DFT results

Crystal  Symmetry  System  Theory  Atomic volume [Å^3/atom]
Hf4GaSi  I422  -  DFT-r2SCAN  19
Ti$_{4}$TaCo$_{3}$  P4/mmm  +1.6% strain applied along the [110] axis  DFT-PBEsol  14
Ba2MgAl7  P-4m2  -  DFT-HSE06  24
PtSBr$_{2}$  P2$_{1}$/m  -  r2SCAN+rVV10  25
Ga$_{2}$AlB$_{2}$N$_{5}$  Imm2  -  r2SCAN+rVV10  9
ordered CoPt$_{4}$Zn$_{0.5}$Cd$_{0.5}$  I4/mmm  external pressure of 10 GPa  DFT-HSE06  14
Pt$_{3}$S$_{5}$O  R3  -  rVV10  18
KBiTe$_{2}$  R3m  external pressure of 3 GPa  MACE-MPA-0 (machine-learned potential)  35